Crystal	Symmetry	Method	Result
Ce$_{3}$NaSe$_{4}$	Pm$\bar{3}$m, cubic	r2SCAN+rVV10	electrons per atom (filled shells, Ce 5d) 2.0; electrons per atom (filled shells, Ce 4f) 1.2; band centre from the Fermi level (filled shells, Ce 4f) -0.69 eV; electrons per atom (filled shells, Se 4p) 4.6; band centre from the Fermi level (filled shells, Se 4p) -3.94 eV
CoAcCsO$_{4}$	P2$_{1}$/m, monoclinic	r2SCAN+U	electrons per atom (filled shells, Cs 5p) 5.9; band centre from the valence band top (filled shells, Cs 5p) -7.11 eV; electrons per atom (filled shells, Co 3d) 6.7; band centre from the valence band top (filled shells, Co 3d) -4.83 eV; electrons per atom (filled shells, Ac 6d) 1.1; band centre from the valence band top (filled shells, Ac 6d) -2.43 eV
C$_{9}$H$_{6}$Cl$_{4}$N$_{4}$O$_{2}$	P$\bar{1}$, triclinic	r2SCAN+rVV10	electrons per atom (filled shells, N 2p) 3.8; band centre from the valence band top (filled shells, N 2p) -5.69 eV; electrons per atom (filled shells, Cl 3p) 5.0; band centre from the valence band top (filled shells, Cl 3p) -4.41 eV
MgNa$_{3}$Rb$_{3}$Br$_{8}$	R$\bar{3}$m, rhombohedral	r2SCAN+rVV10	electrons per atom (filled shells, Rb 4p) 6.0; band centre from the valence band top (filled shells, Rb 4p) -9.04 eV; electrons per atom (filled shells, Br 4p) 5.8; band centre from the valence band top (filled shells, Br 4p) -0.80 eV
C$_{6}$H$_{11}$I$_{3}$N$_{2}$	P$\bar{1}$, triclinic	r2SCAN+rVV10	electrons per atom (filled shells, I 5p) 5.2; band centre from the valence band top (filled shells, I 5p) -1.23 eV
ordered Hf$_{0.2}$Zr$_{0.8}$Fe	P4/mmm, tetragonal	r²SCAN	electrons per atom (filled shells, Hf 5d) 3.1; band centre from the Fermi level (filled shells, Hf 5d) -2.19 eV; electrons per atom (filled shells, Zr 4d) 3.2; band centre from the Fermi level (filled shells, Zr 4d) -2.11 eV; electrons per atom (filled shells, Fe 3d) 6.9; band centre from the Fermi level (filled shells, Fe 3d) -1.53 eV
C$_{14}$H$_{8}$ClCuN$_{5}$O$_{4}$	Cc, monoclinic	r2SCAN+rVV10	electrons per atom (filled shells, Cu 3d) 9.2; band centre from the valence band top (filled shells, Cu 3d) -2.00 eV; electrons per atom (filled shells, C 2p) 2.7; band centre from the valence band top (filled shells, C 2p) -4.83 eV; electrons per atom (filled shells, O 2p) 4.7; band centre from the valence band top (filled shells, O 2p) -3.07 eV
Sc2TiCo2	Immm	r²SCAN	electrons per atom (filled shells, Sc 3d) 1.8; band centre from the Fermi level (filled shells, Sc 3d) -1.82 eV; electrons per atom (filled shells, Ti 3d) 3.0; band centre from the Fermi level (filled shells, Ti 3d) -1.79 eV; electrons per atom (filled shells, Co 3d) 8.0; band centre from the Fermi level (filled shells, Co 3d) -1.94 eV